Crystal & Space group & Case & Theory & Remark & Result \\
\hline
Ti$_3$TaGa$_2$C$_2$ & P3m1, No. 156 & - & MS-B86bl & doubtful: it includes the strain energy of another functional's geometry & formation energy from the elements -0.77 eV/atom \\
ScI3 & R-3 & sheet, 1 layer & HSE06+D3 & - & cleaving energy 0.13 J m⁻² \\